HSE predicts that the rubidium potassium gold arsenide RbKAuAs (P2_1/m) has a formation energy per atom of -0.54 eV per atom.
HSE predicts that Hf2Pd2LiAg intermetallic (Amm2) has a bulk modulus B_0 of 122 GPa.
r2SCAN+rVV10 predicts that K2YO6I (Fm-3m) (+2% equibiaxial strain in (001)) has an E(ε) − E(0) of 9.377 meV/atom and an average in-plane normal stress (+ tensile, − compressive) of 5.703 GPa.
MS2 predicts that cubic double perovskite Sr2AlTaO6 has a calculated bandgap energy of 3.95 eV.
r²SCAN gives SrB2Te4 (Cccm) a volumetric mass density of 5.087 g/cm3, an average nearest-neighbor distance of 2.449 angstrom, a cell parameter a of 6.106 angstrom, a b-axis length of 11.49 angstrom, a cell length c of 11.53 angstrom and a ⟨d_NN⟩ (Te site, 2-fold coordination) of 2.290 angstrom.
r²SCAN gives the lanthanum yttrium oxide LaYO3 (Imma) a mean atomic volume of 15.5 Å³ per atom.
HSE12 gives the magnesium zinc oxide Mg6ZnO7 (Immm) a calculated bandgap energy of 5.89 eV.
GGA-PBEsol predicts that BaIrZnIn intermetallic (R3m) has a direction-averaged resistivity scaling figure of merit (ρ_0λ) of 18.62 10⁻¹⁶ Ω m², an ab-plane ρ × λ of 15.86 10⁻¹⁶ Ω m², a ρλ along the c-axis of 28.56 10⁻¹⁶ Ω m², a Poisson's ratio ν_H in the Hill approximation of 0.353, a longitudinal sound speed in the polycrystalline material of 3.162 km s⁻¹ and a polycrystalline transverse sound velocity of 1.505 km s⁻¹.